First-principles data

r²SCAN predicts that an H atom (neighbours Ga at 1.59 Å (which has 3 O); nearest O at 2.72 and 2.75 Å) at an O vacancy holding one H (charge -1; as H on metal; the missing O was bonded to 2 In, 1 Ga and 1 Zn; nearest metals Ga at 1.7 Å, Zn at 2.6 Å, In at 2.6 Å, In at 3.0 Å and Zn at 3.4 Å) in reduced-density amorphous InGaZnO4 (ρ = 4.75 g cm⁻³) (remark: such values missed their lab check, which had only other elements; a learned potential made the glass; it may ionize in a larger cell; metals trap two of the electrons, and in HSE06 such forms are almost never as stable as charge +1; includes a lasting rearrangement of the glass) has a ²H NMR quadrupolar coupling parameter C_Q of 0.070 MHz and an EFG tensor asymmetry of 0.06.